Task: estimate the r2SCAN+rVV10 result for tetragonal C8H4CuN4NiS4 (space group P42/mmc, tetragonal) (evaluated at temperature T = 300 K).
Answer: percentage of κ_lat carried by phonon coherences 18

Task: estimate the r2SCAN+U result for triclinic Na2Co(SeO4)2·2H2O (space group P-1, triclinic) (evaluated at temperature T = 300 K).
Answer: percentage of κ_lat carried by phonon coherences 20

Q: What does r²SCAN give for Na3LiP2O7 (space group C2221) (at 300 K)?
A: The percentage of κ_lat carried by phonon coherences is 49.

Q: What does r²SCAN give for cubic Mn4N12OP6 (space group I-43m, cubic) (evaluated at temperature T = 300 K)?
A: The percentage of κ_lat carried by phonon coherences is 1.

Q: What does r²SCAN give for triclinic Na2Mg(SeO4)2·2H2O (space group P-1, triclinic) (evaluated at temperature T = 300 K)?
A: The percentage of κ_lat carried by phonon coherences is 22.